Compound  Symmetry  Theory  Remark  E_f [eV/atom]
BaPd5  F-43m  WC  doubtful: it includes the strain energy of another functional's geometry  -0.15
tetragonal CoAu2Ni3Si6  P4mm, #99  r²SCAN  -  -0.08
cubic Zn2Pd6B  Fm-3m, #225  mBEEF  -  -0.44
orthorhombic Ru2PtAl3  Cmmm, #65  OFR2  doubtful: it includes the strain energy of another functional's geometry  -0.87
monoclinic CuHgF5  C2/m, #12  SCAN+rVV10  doubtful: it includes the strain energy of another functional's geometry  -1.61
orthorhombic Sn2Cd3Se4Te  Imm2, #44  mBEEF  doubtful: it includes the strain energy of another functional's geometry  -0.41
tetragonal Pd5SnPb  P4/mmm, #123  GGA-PBEsol  -  -0.38
hexagonal AgZnAs  P6_3mc, #186  PET-OMat-S (machine-learned potential)  -  0.00
Ti2RuNiBi2  I-42d  SevenNet-0 (machine-learned potential)  -  -0.29
monoclinic C2N2Se4  P2_1/c, #14  optB88-vdW  doubtful: it includes the strain energy of another functional's geometry  0.45
orthorhombic Ta6W5Ru  Immm, #71  r²SCAN  -  -0.19
Sr2Ir2Al7Cd  P2/m  MS-B86bl  doubtful: it includes the strain energy of another functional's geometry  -0.45